SnS$_2$ (I4$_1$/amd), Be replacing Sn, 1 out of 8 | r2SCAN meta-GGA | substitution energy: 1.81 eV
CaSr$_3$O$_4$ (Pm-3m), F replacing O (next to 6 Sr), 1 out of 16 | N12 (remark: doubtful: it includes the strain energy of another functional's geometry) | substitution energy: 0.52 eV
Au$_4$Ti (C2/m), Pb replacing Ti, 1 out of 6 | TM (remark: doubtful: it includes the strain energy of another functional's geometry) | substitution energy: 1.96 eV
CrTiN$_2$ (P-3m1), Sn replacing Cr (site 1 of 2), 1 out of 12 | HSE06 hybrid DFT (remark: not the ground state) | substitution energy: 3.96 eV
Au$_2$Mg$_2$Ca (I4/mmm), Cd replacing Ca, 1 out of 5 | MACE-MPA-0 (machine-learned potential) | substitution energy: 1.57 eV
WAs2 (C2/m), Sb substituting for As (8-fold site), 1 in 24 | DFT (PBEsol) | substitution energy: 0.68 eV
Ir$_2$Si (Pnma), Co replacing Ir (site 1 of 2), 1 out of 16 | optB88-vdW (remark: doubtful: it includes the strain energy of another functional's geometry) | substitution energy: 0.12 eV
Sc8GeAs5 (I-4), P substituting for As (site 1 of 2), 1 in 10 | r2SCAN meta-GGA | substitution energy: -0.19 eV
SnZnRh (F-43m), Ni replacing Zn, 1 out of 8 | r2SCAN meta-GGA | substitution energy: 0.84 eV
CuBa$_2$N$_2$ (I4/mmm), K replacing Ba, 1 out of 10 | MACE-MPA-0 (machine-learned potential) | substitution energy: 2.21 eV
eulytine (Bi$_4$Si$_3$O$_{12}$), Zn replacing Bi, 1 out of 8 | DFT-LDA (remark: doubtful: it includes the strain energy of another functional's geometry) | substitution energy: 2.28 eV
In3AlP2As2 (Amm2), Ge substituting for As, 1 in 8 | r2SCAN+SOC (remark: doubtful: it includes the strain energy of another functional's geometry) | substitution energy: 1.70 eV
monoclinic GaTe, In replacing Te (site 3 of 3), 1 out of 18 | r2SCAN+D3(BJ) | substitution energy: 2.73 eV
Ge$_3$Bi$_2$Te$_6$ (Cm), I replacing Te (site 4 of 6), 1 out of 18 | DFT-LDA (remark: doubtful: it includes the strain energy of another functional's geometry) | substitution energy: -0.41 eV
HgO (P3221), Pb substituting for Hg, 1 in 12 | DFT-LDA (remark: doubtful: it includes the strain energy of another functional's geometry) | substitution energy: -1.46 eV
KHO (P2$_1$/c), Rb replacing K, 1 out of 24 | r2SCAN+D3(BJ) | substitution energy: 0.15 eV
LaAs$_5$ (P2$_1$/m), Pb replacing As (5-fold site), 1 out of 30 | r2SCAN+SOC (remark: doubtful: it includes the strain energy of another functional's geometry) | substitution energy: 0.67 eV
Al$_3$GaSb$_4$ (Cc), Mg replacing Al (site 1 of 3), 1 out of 12 | r2SCAN meta-GGA | substitution energy: 0.41 eV
Ir$_3$Si (I4/mcm), In replacing Ir (13-fold site), 1 out of 24 | optB86b-vdW (remark: doubtful: it includes the strain energy of another functional's geometry) | substitution energy: 1.25 eV
Mg3Se2Te (Cc), Sb substituting for Te, 1 in 8 | HSE06 hybrid DFT | substitution energy: 2.56 eV
Hf$_2$LaNaO$_6$ (Imm2), Zr replacing Hf, 1 out of 8 | PET-OMat-S (machine-learned potential) | substitution energy: 0.45 eV
Zr$_2$Hf$_4$CN$_5$ (C2/m), O replacing N (site 2 of 3), 1 out of 15 | r2SCAN meta-GGA | substitution energy: -1.31 eV
V$_3$B$_2$ (P4/mbm), Br replacing B, 1 out of 12 | r2SCAN+SOC | substitution energy: 5.12 eV
Cu2In2Sb (C2/m), Ni substituting for Cu, 1 in 12 | r2SCAN meta-GGA | substitution energy: -0.23 eV
Ga2Te5 (I4/m), Sn substituting for Te (4-fold site), 1 in 20 | r2SCAN meta-GGA | substitution energy: -0.18 eV
Ti2C (I41/amd), Ga substituting for Ti, 1 in 16 | AM05 (remark: doubtful: it includes the strain energy of another functional's geometry) | substitution energy: 2.07 eV
V$_5$S$_8$ (C2/m), Sc replacing vanadium (site 1 of 3), 1 out of 10 | DFT-LDA (remark: doubtful: it includes the strain energy of another functional's geometry) | substitution energy: -1.82 eV
NiAs-type TiSe (P6$_3$/mmc), Li replacing Ti, 1 out of 18 | DFT (PBEsol) | substitution energy: 0.25 eV
Pt$_3$Ru$_3$MoTa (P-6m2), Ni replacing Ru, 1 out of 9 | r2SCAN meta-GGA | substitution energy: 0.09 eV
Pd2AuSnSb (P3m1), Pb substituting for Sn, 1 in 6 | r2SCAN meta-GGA | substitution energy: 0.43 eV
MnAl (P4/mmm), Sb substituting for Al, 1 in 16 | r2SCAN meta-GGA (remark: doubtful: it includes the strain energy of another functional's geometry) | substitution energy: 1.41 eV
Ti4N2PSb (P-6m2), Se substituting for P, 1 in 4 | r2SCAN+rVV10 | substitution energy: -0.09 eV